We ran r2SCAN on GdAuAs₂ [Pnma] and found that its G-modulus is 40.3 GPa, its elastic modulus is 103 GPa, its Poisson ratio is 0.28, its ρ is 9.95 g/cm3, its bulk modulus −V(∂P/∂V) is 75.6 GPa and its universal anisotropic index is 0.45.